Calculated properties

r2SCAN run on melt-quenched amorphous InGaZnO₄ (quench rate 270 K/ps), Zn atom (bonded to 3 O; to 4 O without the defect; 1.65 Å from the defect) at an O vacancy (charge 0; the missing O was bonded to 2 In and 2 Zn; nearest metals Zn at 1.7 Å, In at 1.9 Å, In at 2.1 Å, Zn at 2.6 Å and Zn at 3.2 Å) (remark: such values missed their lab check; a learned potential made the glass) finished: ⁶⁷Zn quadrupolar coupling constant C_Q = 5.7 MHz, electric-field-gradient (EFG) asymmetry η = 0.83